- surface step CH3C(CH2)OH* + O* → CH3C(CH)OH* + OH* on the (0001) face of ruthenium: rev-vdW-DF2 C-H distance in the transition state (breaking bond) 1.49 Å, H-O distance in the transition state (forming bond) 1.29 Å, magnitude of the transition state's imaginary frequency (rigid slab) 1564 cm-1, net Bader charge on the adsorbate in the transition state -1.02 e, zero-point correction to the forward barrier -0.15 eV
- reaction (MeCp)* + O* → cyclo[C(CH2)CHCHCHCH]* + OH* on Rh(111): rev-vdW-DF2 (remark: the barrier may be too low, as DFT didn't follow the whole path) C-H distance in the transition state (breaking bond) 1.48 Å, H-O distance in the transition state (forming bond) 1.12 Å, magnitude of the transition state's imaginary frequency (rigid slab) 719 cm-1, net Bader charge on the adsorbate in the transition state -0.71 e, zero-point correction to the forward barrier -0.14 eV
- dissociation of adsorbed CH3CH2CHCH2 into adsorbed CH3CHCHCH2 and H on Mo(110): rev-vdW-DF2 C-H distance in the transition state (breaking bond) 1.55 Å, magnitude of the transition state's imaginary frequency (rigid slab) 901 cm-1, net Bader charge on the adsorbate in the transition state -0.89 e, zero-point correction to the forward barrier -0.16 eV